DFT results

## β-vanadium pentoxide [P2_1/m, no. 11]
an optimally tuned hybrid (PBE-based) results
computed excess of the least direct gap over the band gap, by the optimally tuned hybrid: 0.31 eV
tuned share of exact exchange at short range: 16.2 %
spread of the Wannier function that it's tuned on: 1.21 Å²

## beta-Ga2O3 [C2/m]
an optimally tuned hybrid (PBE-based, with a spin-orbit correction) results
computed excess of the least direct gap over the band gap, by the optimally tuned hybrid: 0.00 eV